1. TiSi$_{2}$ in No. 70, bromine hopping between interstitial positions, in its equilibrium configuration Br kicks out a host Si and occupies its site, along the fastest diffusion direction [001] (a shortest, c longest), HBr and H$_{2}$ partial pressures of 1 bar each, assuming a dilute solution and no compound formation: PBEsol + harmonic transition-state theory on rescaled r2SCAN geometries and vibrations (remark: not checked against measurements; the small cell strains the saddle, raising its energy) log10 permeability in atoms/(m·s) at 100 °C -72.3, log10 permeability in atoms/(m·s) at 400 °C -32.6, log10 permeability in atoms/(m·s) at 800 °C -14.1
2. Al in Fm-3m, N migration by the interstitial mechanism, under 1 bar each of NH3 and H2, as if the solution stayed dilute and no compound formed: r2SCAN+rVV10 + harmonic transition-state theory on rescaled r2SCAN geometries and vibrations (remark: the same calculation in r2SCAN missed its lab check on diffusivities; beyond the dilute limit, so only a formal value) log10 permeability in atoms/(m·s) at 100 °C 13.5, log10 permeability in atoms/(m·s) at 400 °C 18.3, log10 permeability in atoms/(m·s) at 800 °C 20.8
3. Ru in No. 194, oxygen hopping between interstitial positions, along [001], the fastest diffusion direction, p(H$_{2}$O) = p(H$_{2}$) = 1 bar, assuming a dilute solution and no compound formation: r2SCAN+rVV10 + harmonic transition-state theory on rescaled r2SCAN geometries and vibrations (remark: the same calculation in r2SCAN missed its lab check on diffusivities; reaching this path from the most stable site may cost more) log10 permeability in atoms/(m·s) at 100 °C -41.7, log10 permeability in atoms/(m·s) at 400 °C -14.1, log10 permeability in atoms/(m·s) at 800 °C -1.2
4. Co in No. 194, nitrogen hopping between interstitial positions, ferromagnetic host, direction of fastest transport, lying in the (001) plane, exposed to NH$_{3}$ and H$_{2}$ at 1 bar each, treated as a dilute solid solution with no compound precipitation: r2SCAN + harmonic transition-state theory on rescaled RPBE geometries and vibrations (remark: the same calculation in RPBE missed its lab check on diffusivities; this functional tends to overestimate metals' moments) log10 permeability in atoms/(m·s) at 100 °C -13.4, log10 permeability in atoms/(m·s) at 400 °C 3.3, log10 permeability in atoms/(m·s) at 800 °C 11.2